Calculated properties

chalcopyrite-type LiPN₂, under uniaxial strain of +2% in the [100] direction, other dimensions fixed by GGA-PBEsol → energy relative to the unstrained cell 2.955 meV/atom, uniaxial stress, positive in tension 5.151 GPa
KTaO₃ (Pm-3m), (001) biaxial strain, ε = -1% by GGA-PBEsol → energy relative to the unstrained cell 4.435 meV/atom, mean in-plane stress, positive in tension -5.375 GPa
O3-NaRhO₂ (R-3m), +3% biaxial strain in (11-20), no Poisson relaxation by GGA-PBE → energy relative to the unstrained cell 16.12 meV/atom, mean in-plane stress, positive in tension 7.169 GPa
LiC (Immm), +1.6% biaxial strain in the (001) plane, other dimensions held by LDA → energy relative to the unstrained cell 1.620 meV/atom, mean in-plane stress, positive in tension 2.213 GPa
MgZnO2 (P-6m2), -3% biaxial strain in the (0001) plane by CHGNet 0.3.0 (machine-learned potential) → energy relative to the unstrained cell 15.37 meV/atom, mean in-plane stress, positive in tension -7.245 GPa
hexagonal InN, under uniaxial strain of +1% in the [0001] direction, other dimensions fixed by PBE+D4 → energy relative to the unstrained cell 0.897 meV/atom, uniaxial stress, positive in tension 2.146 GPa
B2 LuAu, (001) biaxial strain, ε = +3% by CHGNet 0.3.0 (machine-learned potential) → energy relative to the unstrained cell 8.392 meV/atom, mean in-plane stress, positive in tension 2.050 GPa
ZnSiN₂ (R-3m), (11-20) biaxial strain, ε = -2% by PET-OMat-S (machine-learned potential) → energy relative to the unstrained cell 11.40 meV/atom, mean in-plane stress, positive in tension -11.24 GPa